First-principles data

- GaN, Mn-vacancy pair (Mn_{Ga}–v_{Ga}), charge -2, spin 3/2, about Cs symmetry, nucleus: Ga with 4 N at 1.92 to 1.96 Å, 3.17 Å from the atom with the most spin, mean of 2 alike: r²SCAN on HSE06 geometries (remark: may be spin-contaminated) quadrupole coupling eQVzz/h of ⁶⁹Ga 14.5 MHz, net spin on the atom (in its Voronoi cell) 0.017 electrons